DFT-r2SCAN run on Sn3N4 in Pnma, on the lattice of Zr3N4 finished: lowest Γ-point phonon frequency excluding acoustic modes (imaginary reported as negative) = -75.88 1/cm